Simulation summary

Y₃Zr₃CuTe₂ [P-62m], (11-20) face, Zr termination above 2 Y and CuTe₂ by r²SCAN → work function 3.12 eV
alpha-TiNI, Te dopant on an I site (Te_I) by r2SCAN+rVV10 with HSE06 band edges (remark: further charges may be stable) → zero phonon line (hole capture at charge -1) 0.37 eV, relaxation energy (hole capture at charge -1) 0.25 eV, mean phonon energy (hole capture at charge -1) 40 meV, lower bound on the Huang Rhys factor (hole capture at charge -1) 6.3, classical barrier to nonradiative capture (hole capture at charge -1) 0.01 eV